Calculated properties

extra H atom at an interstitial site near the amorphous Al2O3/amorphous SiO2 interface (3.5 Å into the amorphous SiO2 from interface 2, bonded to 1 O at charge +1, bonded to 2 Al at charge -1) was studied in TASK (remark: one site in one model; not converged with the cell's size; its depth differs with its charge; the same calculation in HSE06 missed its lab check), where its +1/-1 CTL referenced to the VBM of amorphous Al2O3 equals 2.85 eV.